## C on O's site with added H near the interface of amorphous Al2O3 on β-Ga2O3(-201), 0.8 Å inside β-phase Ga2O3 from interface #1
DFT (r2SCAN) results
remark: one site in one model; a metastable level in HSE06; the passivant doesn't stay bonded at the defect; includes a wider rearrangement of the stack; an unsure charge correction; the same calculation in HSE06 missed its lab check
defect transition energy (+5/+4) measured upward from the top of the β-Ga2O3 valence band: 2.61 eV

## Ga vacancy with added H near the interface of amorphous SiO2 on β-Ga2O3(-201), 2.5 Å inside β-phase Ga2O3 from interface #1
hybrid DFT (HSE06) results
remark: one site in one model; a metastable level; includes a wider rearrangement of the stack; this method missed its lab check
defect transition energy (0/-1) measured upward from the top of the β-Ga2O3 valence band: 2.62 eV